Simulation summary

MgMn2SSe2 (Imm2, orthorhombic); MACE-MPA-0 (machine-learned potential) (remark: not the ground state); lowest zone-center optical phonon frequency (negative if imaginary) 56.45 cm^-1
PdO2F2 (P-1); DFT-LDA (remark: doubtful: it relaxed to a cell whose proportions differ from the given one's by over 8%); lowest zone-center optical phonon frequency (negative if imaginary) 133.2 cm^-1